La5Zn2O2 (Ima2, no. 46)
functional: r2SCAN+rVV10
heat of formation: -1.5 eV per atom

Hf2AlSi3 (Amm2)
functional: r2SCAN meta-GGA
heat of formation: -0.6 eV per atom

GdBi31O16Se32 (P1, no. 1)
functional: r2SCAN+rVV10
heat of formation: -0.8 eV per atom

CoSiN2 (Pna21, no. 33)
functional: r2SCAN+rVV10
heat of formation: -0.8 eV per atom

Sc6Zr2WC8 (P-31m, no. 162)
functional: r2SCAN meta-GGA
heat of formation: -0.6 eV per atom

MgSc2Se4 (R3m, no. 160)
functional: r2SCAN+rVV10
heat of formation: -1.8 eV per atom

CdSnF4 (Pnna, no. 52)
functional: DFT (PBEsol)
heat of formation: -2.2 eV per atom

AgNiVO4 (P4122)
functional: r2SCAN+rVV10
heat of formation: -1.7 eV per atom

KAg2VO4 (I-42m, no. 121)
functional: r2SCAN+rVV10
heat of formation: -1.7 eV per atom

ordered Ba0.5Sr0.5SnS2 (Pc, no. 7)
functional: r2SCAN+rVV10
heat of formation: -1.5 eV per atom

InSiS (R-3m, no. 166)
functional: optB86b-vdW
heat of formation: -0.3 eV per atom

Ir2Si3 (P-3m1)
functional: r2SCAN meta-GGA
heat of formation: -0.5 eV per atom

BeCO3 (R-3, no. 148)
functional: r2SCAN+rVV10
heat of formation: -2.0 eV per atom
expt.: BeCO3 (phase not stated): formation enthalpy -245 kcal/mol (298.15 K)

Au
functional: r2SCAN meta-GGA
heat of formation: 0.0 eV per atom

LiAsTeO6 (P312, no. 149)
functional: r2SCAN+rVV10
heat of formation: -1.4 eV per atom

CaLaAlSi (Amm2, no. 38)
functional: DFT (PBEsol)
heat of formation: -0.5 eV per atom